Calculated properties

TM predicts that rhombohedral Li4 N2 Zn1 [R$\bar{3}$m] has a m$_e$* of 0.65 mₑ.
DFT (r2SCAN) gives rhombohedral Al1 Bi1 Mg2 O6 [R3] a m$_e$* of 0.45 mₑ.
DFT (LDA) predicts that rutile SnO$_2$ has a m$_e$* of 0.21 mₑ. Measurements on SnO2 (P42/mnm) find an electron mass of 0.3 m_e (density-of-states).
HISS predicts that rhombohedral ordered PbS$_{0.2}$Se$_{0.8}$ [R3m] has a m$_e$* of 0.39 mₑ.
HLE16 predicts that hexagonal Cs1 S4 Tl1 Y2 [P$\bar{6}$m2] has a m$_e$* of 1.13 mₑ.
DFT (r2SCAN) predicts that orthorhombic Na1 Se1 Te1 Y1 [I2$_1$2$_1$2$_1$] (remark: doubtful: it relaxed to a cell whose proportions differ from the given one's by over 8%) has a m$_e$* of 2.21 mₑ.
rVV10 predicts that tetragonal Bi1 I2 O2 Y1 [P4mm] has a m$_e$* of 0.23 mₑ.
DFT (PBEsol) gives SnSi4O9 [C2] (remark: doubtful) a m$_e$* of 1.54 mₑ.
DFT (r2SCAN) gives trigonal In1 K1 Se2 [P$\bar{3}$m1] a m$_e$* of 0.17 mₑ.
DFT (PBEsol) predicts that Ca8N2Bi2TeSe [Amm2] has a m$_e$* of 0.29 mₑ.
HSE12s gives orthorhombic Ba2 Bi2 Cd1 [Cmc2$_1$] a m$_e$* of 0.07 mₑ.
AM05 gives orthorhombic Cd2 In1 Li1 Se2 Te2 [Fmm2] a m$_e$* of 0.13 mₑ.
DFT (PBEsol) predicts that Sr2CdSe2F2 [P-4m2] has a m$_e$* of 0.26 mₑ.
rVV10 gives MgThI6 [P-31m] (remark: doubtful) a m$_e$* of 1.07 mₑ.
r2SCAN-L predicts that orthorhombic Cd2 Hg1 Se1 Te2 [Imm2] has a m$_e$* of 0.04 mₑ.
DFT (PBEsol) predicts that monoclinic Au1 O2 Rb1 Se1 [C2/c] has a m$_e$* of 0.62 mₑ.